Computed values

Bi$_4$Sb$_4$SeTe$_{11}$ in Pm by RPBE+D3 (remark: doubtful: it includes the strain energy of another functional's geometry) -> E$_{mix}$ (ref. BiSbTe$_3$ and BiSbSe$_3$, both C2/m) 6.437 meV per atom